DFT-PBEsol predicts that the band of the symmetric Si-O stretch of O bonded to C and Si (mixed with the symmetric Si-O stretch of O bonded to two Si; one mode per cell) at the reacting site after the step O-H* + SiPh(OMe)3 → O-SiPh(OMe)2* + MeOH on OH-terminated amorphous SiO2 (4.1 OH nm⁻²) (A_cell = 1.5 nm²) (remark: not checked against measurements; one small patch, and a learned potential made the glass; the product may have lower forms) has an infrared intensity (per cell, field normal to the surface) of 0.0 km/mol.